[DFT-r2SCAN] C1 Hf3 N3 Zr1 (Pmm2, orthorhombic), neutral boron interstitial defect, supercell size: 32 atoms: mean density of states in a window of roughly ±0.4 eV centred on EF = 0.215 states/eV per atom
[DFT (LDA)] Cr1 Mo2 N3 (P-6m2, hexagonal), neutral vacant molybdenum site, supercell size: 24 atoms: mean density of states in a window of roughly ±0.4 eV centred on EF = 0.581 states/eV per atom
[DFT-PBE] Hg3 Li1 (0001) surface (P63/mmc, hexagonal), 9.6 Å thick film: mean NN distance = 3.063 Å, slab thickness between the outermost nuclei = 7.797 Å, separation of the closest pair of atoms = 2.906 Å
[DFT-PBE] Cd2 Ni3 Sn2 (C2/m, monoclinic): theoretical E_gap = 0.00 eV
[DFT-PBE] Sc2GaAl3N6 (C2/m), (100) surface, 9.1 Å film: theoretical E_gap = 0.84 eV
[DFT-r2SCAN] osmium disulfide (100) surface (Pnnm, orthorhombic), 4.5 Å thick film: mean NN distance = 2.196 Å, slab thickness between the outermost nuclei = 3.902 Å, separation of the closest pair of atoms = 2.163 Å
[DFT-r2SCAN] In4GaAlAs6 (P1), neutral Al interstitial, 24-atom cell, from the pure elements (remark: doubtful: it includes the strain energy of another functional's geometry): formation enthalpy = 2.56 eV
[DFT-r2SCAN] Hf2GeSiTe2 (P-4m2), neutral Ge-on-Si antisite, 24-atom cell (remark: doubtful: it relaxed to a cell whose proportions differ from the given one's by over 8%): mean density of states in a window of roughly ±0.4 eV centred on EF = 0.214 states/eV per atom
[DFT-PBE] ordered Sn0.375Si0.625 (R3m, rhombohedral): mean density of states in a window of roughly ±0.4 eV centred on EF = 0.053 states/eV per atom
[DFT-PBE] zincblende magnesium selenide (110) surface, 8.4 Å thick film: theoretical E_gap = 2.76 eV [experiment: bulk MgSe (zinc blende, F-43m): band gap 4.05 eV (300 K)]
[PBE0@PBE] Sb4SeS5 (Cm), sheet, 3 layers (remark: doubtful): E_vac − E_CBM = 4.50 eV
[DFT-PBE] C6 Ti2 V1 Zr3 (010) surface (C2/m, monoclinic), 14.3 Å thick film: work function = 3.26 eV
[PET-OMat-S (machine-learned potential)] As4 Na4 Pd1 Pt1 (C2/m, monoclinic): compression modulus = 29 GPa
[DFT (LDA)] O3 Sc1 Y1 (100) surface (C2/m, monoclinic), 11.6 Å thick film: E_vac − E_CBM = 2.51 eV
[DFT (LDA)] Hg2STe (R3m) (remark: doubtful: it includes the strain energy of another functional's geometry): formation enthalpy = -0.17 eV/atom
[DFT (LDA)] As2 Ga3 P1 (11-20) surface (P3m1, trigonal), 3.9 Å thick film: ionization potential = 5.39 eV
[DFT-PBEsol] Hf3Nb2CN4 (R-3m), neutral N vacancy (next to 3 Hf and 3 Nb), 40-atom cell: average outward breathing displacement of the defect's nearest neighbours = 0.019 Å, greatest distance moved by any host atom = 0.061 Å
[revPBE] Ir1 Ru2, (0001)-oriented film, thickness ≈ 13 Å, indexed as {111} in the underlying cubic cell, Co substituted for the outermost Ru: magnetization M = 0.62 μB/atom
[rSCAN] galena (lead(II) sulfide), (110) slab, 12.7 Å thick film: ionization potential = 4.82 eV [experiment: PbS (Fm-3m): ionisation energy 5 eV (photoemission threshold)]
[DFT-HSE06] SnSi3O8 (Immm): theoretical largest gap near EF = 5.216 eV, theoretical energy separation between the highest filled and lowest empty states = 5.216 eV
[optB88-vdW] W4Ge3Si5 (Amm2): mean density of states in a window of roughly ±0.4 eV centred on EF = 0.186 states/eV per atom
[PBE+D3(BJ)] Bi1 I6 Sb1 (R3, rhombohedral), 2D sheet, 1 layer thick: mean NN distance = 3.045 Å, out-of-plane distance between the outermost atoms = 3.610 Å, cell parameter a = 7.475 Å
[DFT-PBEsol] ordered W0.5Mo0.5 (100) surface (Cmmm, orthorhombic), 7.9 Å thick film: work function = 4.15 eV
[HSE06@PBE] Bi2 Li1 Na1 O6 (R32, rhombohedral): theoretical E_gap = 1.52 eV